Simulation summary

Task: estimate the DFT-LDA result for vacancy-compensated Nd-doped Pca2₁ HfO2, Nd on 6.25% of cation sites and vacancies on 1.56% of O sites (stress-free, one quasi-random Hf30Nd2O63 cell, uniform polarization reversal with oxygen crossing the cation planes, through Pbcm) (remark: not checked against measurements).
Answer: switching barrier E_b 152.6 meV per formula unit, reaction energy of polarization switching, E_final − E_initial, without dopant rearrangement 4.2 meV per formula unit and half of the polarisation reversal 2P_s along the c-axis 66.3 μC cm⁻²

Task: estimate the r²SCAN ΔSCF on r²SCAN+rVV10 geometries result for an Al atom (in C4H10Al; bonded to 2 C, and to 2 O of the surface) of the adsorbed product of the step O-H* + AlEt3 → O-AlEt2* + C2H6 on amorphous HfO2 bearing 6.7 OH groups per square nanometer (coverage 0.84 per nm²) (remark: its lab check passed, but had no case like this; one small patch, and a learned potential made the glass; its calibration, in a metal, may not carry over; the product may have lower forms).
Answer: Al 2p3/2 XPS peak position on a binding-energy scale zeroed at the adsorbate-free surface's vacuum level and calibrated with one measured line 77.03 eV

Q: What does HSE give for a Bi dopant on a Si site (Bi_Si) in sinoite (disilicon dinitride oxide) (remark: spin-orbit coupling matters here, and is left out; the host's gap may be too narrow; this method missed its lab check)?
A: The donor level (+/0) above E_v is 1.95 eV, the donor level (+/0) below E_c is 4.65 eV, the acceptor level (0/−) above E_v is 2.49 eV, the acceptor level (0/−) below E_c is 4.10 eV, the transition level (−/3−) above E_v is 5.72 eV and the transition level (−/3−) below E_c is 0.88 eV.

Q: What does r²SCAN+rVV10 give for a single Mo atom adsorbed on a pseudomorphic Ag bilayer on W(110) (remark: a lower site may have been missed; the added element's arrangement is assumed)?
A: The closest Ag separation at the diffusion saddle point (lowest-barrier hop) is 2.77 Å, the saddle-point height over the outermost atom of the clean surface, lowest-energy hopping path is 2.27 Å, the net atomic charge from Bader analysis at the saddle of the easiest hop is 0.34 e and the Hirshfeld spin moment (absolute value) of the diffusing adatom at the top of the lowest hopping barrier is 4.70 μB.

Task: estimate the a collision-limit estimate on ωB97M(2)//PBE0-D3(BJ) result for the gas-phase reaction PdMe2(PMe3)2 → PdMe(PMe3)2 + Me (remark: not checked against measurements).
Answer: log₁₀ of the upper-bound high-pressure-limit rate coefficient in s⁻¹ at 200 °C -7.1, log₁₀ of the upper-bound high-pressure-limit rate coefficient in s⁻¹ at 300 °C -2.5 and log₁₀ of the upper-bound high-pressure-limit rate coefficient in s⁻¹ at 400 °C 0.7

Q: What does ωB97M-V/SMD//B3LYP-D4 give for the second transition state in the aqueous oxidation of the Si-Si bond of SiH2(OH)-SiH(SiH3)2 (a cluster model of silicon) by H2O2 (3 further explicit waters, etchant at 1 mol/L, multistep oxidation; at this point: 2 H transfers)?
A: The Wiberg bond index of the Si–Si bond to the leaving group is 0.92, the IAO net charge q(Si) of the central atom is 0.88 e and the partial charge on the leaving silicon from intrinsic atomic orbital analysis is -0.04 e.

Q: What does transition-state theory with Eckart tunneling on PBE0-D3(BJ)//ωB97X-D3(BJ) (ωB97X-V for some structures) give for the gas-phase ligand exchange WOCl4 + AlH3 → WH(O)Cl3 + AlH2Cl (remark: not checked against measurements; in ωB97M-V at 300 °C it's limited by collisions, so only an upper bound; overstated, as the saddle lies below the reactants)?
A: The log10 k_HPL at 100 °C (k in cm³/molecule/s) is -9.4, the log10 k_HPL at 200 °C (k in cm³/molecule/s) is -9.3, the log10 k_HPL at 300 °C (k in cm³/molecule/s) is -9.3 and the log10 k_HPL at 400 °C (k in cm³/molecule/s) is -9.3.

Task: estimate the r²SCAN result for intermetallic KIn4 (I4/mmm).
Answer: lattice parameter along the a axis 4.860 Å and cell length c 12.711 Å

Q: What does binary-encounter-Bethe (BEB) theory on Hartree-Fock orbitals with an ωB97M-V threshold give for gaseous MoOS2 (name: oxodisulfidomolybdenum) (remark: not checked against measurements; Hartree-Fock's electronic state may differ from DFT's)?
A: The total electron-impact ionization cross section at 70 eV is 12.6 Å², the total electron-impact ionization cross section at 100 eV is 12.1 Å², the total electron-impact ionization cross section at 200 eV is 9.48 Å², the total electron-impact ionization cross section at 500 eV is 5.53 Å² and the total electron-impact ionization cross section at 1000 eV is 3.34 Å².

Q: What does DFT-LDA give for bilayer 3R-MoS2 with stacking sequence AbA-BcB from bottom to top (at +1% biaxial strain, sites lettered from the bottom, anions in capitals) (remark: not checked against measurements)?
A: The valence-band maximum (VBM) vs. vacuum above the slab is -5.574 eV and the conduction band minimum relative to the top vacuum level is -4.556 eV.

Q: What does optB88-vdW//rev-vdW-DF2 give for CH2CCHC* → CHCCHC* + H* on Ni(111) (remark: the same calculation in rev-vdW-DF2 missed its lab check)?
A: The forward activation barrier from the adsorbed reactant is 0.73 eV.

Q: What does TASK give for hydrogen interstitial near the heterointerface of an amorphous HfO2 film on amorphous SiO2 (2.5 Å into the amorphous SiO2 from interface 2, bonded to 1 O at charge +1, bonded to 1 Si at charge -1) (remark: one site in one model; shallow levels aren't counted; includes a wider rearrangement of the stack)?
A: The stable charge state at the VBM of amorphous HfO2 is 1 e and the charge state of lowest formation energy at the conduction band minimum of amorphous HfO2 is -1 e.